rearranged form of bare C54-TiSi<sub>2</sub>(001), after adsorbing 7.7 F per nm², surface area of 1.57 nm² per cell by RPBE//r2SCAN+rVV10 (remark: a rebuilt layer, which a real surface needn't reach) => surface work function 4.75 eV, work function change relative to the unmodified surface 0.45 eV